Crystal & Functional & Remark & Valence offset (film less substrate) [eV] & Conduction offset (film less substrate) [eV] \\
\hline
cubic CuBr(110)/tetragonal AlInAs$_{2}$(112) [zincblende (110)] junction, lattice match 2 & DFT-HSE06 & this method missed its lab check & -0.45 & 0.32 \\